{"formula": "ScAsS", "sg": "P4/nmm", "xc": "PBEsol", "calculated bandgap energy [eV]": 0.00}